Simulation summary

Crystal, Space group, Theory, Formation enthalpy [eV per atom], measured
Ta₃Hg, "P4/nmm, No. 129", DFT-r2SCAN, 0.13, -
ScCu, "Cmcm, No. 63", DFT-r2SCAN, -0.24, -
Ag5Sb4O12, R3m, DFT-r2SCAN, -1.04, -
Cu₇Te₆, "P3̄m1, No. 164", r²SCAN+rVV10, -0.01, -
GaPaSe₄, "C2/m, No. 12", DFT-r2SCAN, -1.11, -
La₂Ni₂Se, "Cmmm, No. 65", DFT-r2SCAN, -0.88, -
Zn4Ti3Ge3O16, P1, DFT-r2SCAN, -2.26, -
KNa2Sb, Fm-3m, r²SCAN+rVV10, -0.60, -
ordered Ga₀.₂₅Al₀.₇₅P, "P6₃mc, No. 186", DFT-HSE06, -0.68, -
CaCu₅V₂O₁₂, "P2, No. 3", DFT-r2SCAN, -1.57, -
CuNiAsO₄, "P1̄, No. 2", r²SCAN+U, -1.19, -
Y₂ZnSe₄, "Pnma, No. 62", r²SCAN+rVV10, -1.78, -
Cs2PbC14Bi6, P6/m, r²SCAN+rVV10, -0.05, -
HfRu8Si7, R3, DFT-r2SCAN, -0.61, -
Th4Ru3, I-43d, DFT-r2SCAN, -0.48, -
LiLa₂YTa₂O₈F₄, "P2/c, No. 13", DFT-r2SCAN, -3.69, -
BiAsS₄, "P4/n, No. 85", HSE06+D3, -0.10, -
Ag₂₀Ge₁₀OS₂₀, "P1̄, No. 2", DFT-HSE06, -0.28, -
Cd5(SH)S4Br, Pmn21, HSE06+D3, -0.69, -
VS (vanadium(II) sulfide), "P6₃/mmc, No. 194", DFT-r2SCAN, -1.32, "formation enthalpy -188 kJ/mol (B8, 298 K)"
GdSiPN₄, "I4̄, No. 82", DFT-r2SCAN, -1.25, -
MgHg₈Zn₃S₁₂, "Fmm2, No. 42", DFT-r2SCAN, -0.51, -
BaCa₈Y₄Hf₁₆Cu₆Te₁₂Se, "P4/mmm, No. 123", DFT-r2SCAN, -1.02, -
CaY₇Ag₂GeSi₆As₃, "Cm, No. 8", DFT-r2SCAN, -0.97, -
Cu2Ir13O30, Pm, DFT-r2SCAN, -0.87, -
CoSiN₂, "I4̄2d, No. 122", r²SCAN+rVV10, -0.76, -
CoNi₂, "R3̄m, No. 166", DFT-r2SCAN, 0.01, -
NiIrSn, "P6₃/mmc, No. 194", DFT-r2SCAN, -0.08, -
TaPt2, Cmcm, DFT-r2SCAN, -0.78, -
ordered Zr₁.₅Ti₁.₅W₂Se₃S₇, "P3, No. 143", r²SCAN+rVV10, -1.28, -
Tl₂Si₂O₇, "C2/m, No. 12", DFT-HSE06, -1.85, -
Sr₂BiScO₆, "P2₁/c, No. 14", DFT-HSE06, -2.48, -